{"formula": "ZnIn4P4S", "sg": "R3m", "xc": "GW (G0W0@r2SCAN)", "calculated smallest direct gap [eV]": 1.369}
{"formula": "In₂Al₂N₃As", "sg": "Cmm2", "case": "in the unit cell of Ga₂Al₂N₃As", "xc": "r2SCAN", "lowest optical phonon at the zone centre (negative if imaginary) [cm⁻¹]": 88.73}